Computed values

With HSE06 on r2SCAN+rVV10 geometries, we obtain for an antiparallel bilayer of MoSe2 in AbA BaB stacking (sites lettered from the bottom, anions in capitals) (remark: not checked against measurements) a Γ-point valence band edge referenced to the upper vacuum level of -5.589 eV, a layer-projected weight of the valence band maximum (VBM) on layer 1 from the bottom of 50 %, a layer-projected weight of the valence band maximum (VBM) on layer 2 from the bottom of 50 %, a CBM at K vs. vacuum (top surface) of -3.805 eV, a wavefunction weight on layer 1 from the bottom at the conduction band edge E_c of 50 % and a wavefunction weight on layer 2 from the bottom at the conduction band edge E_c of 50 %.

With LAK on r2SCAN geometries, we obtain for an O atom (bonded to 3 In and 1 Zn; 2.58 Å from the defect) at an O vacancy holding one H (charge -1; as H on metal; the missing O was bonded to 2 In and 1 Zn; nearest metals In at 1.6 Å, In at 1.8 Å, Zn at 2.3 Å, In at 3.2 Å and In at 3.3 Å) in a-InZnO (In:Zn = 1:1) (remark: such values missed their lab check; a learned potential made the glass; the structure isn't a minimum in HSE06; it may ionize in a larger cell; metals trap two of the electrons, and in HSE06 such forms are almost never as stable as charge +1) a ¹⁷O quadrupole coupling constant (C_Q) of -1.24 MHz.